{"compound": "In_Si at the TiSi(001)/Si(111) interface", "system": "at a coverage of 1.95 × 10¹⁴ atoms cm⁻²", "method": "r2SCAN", "remark": "a nearly equal site gives another shift; the contact is strongly strained; an idealized interface; this method failed its lab check", "ΔE_seg (bulk Si → interface) [eV]": -0.88, "segregation energy from bulk TiSi [eV]": -0.96, "dopant energy difference (TiSi interior minus Si interior) [eV]": 0.08}
{"compound": "As in place of Si at the interface of C54-TiSi2(010) on Si(001)", "system": "1.35×10¹⁴ per cm²", "method": "HSE06", "remark": "the contact is strongly strained; an idealized interface; the same calculation in r2SCAN failed its lab check", "ΔE_seg (bulk Si → interface) [eV]": -1.03, "segregation energy from bulk C54-TiSi₂ [eV]": -0.22, "dopant transfer energy from bulk Si to bulk C54-TiSi₂ [eV]": -0.81}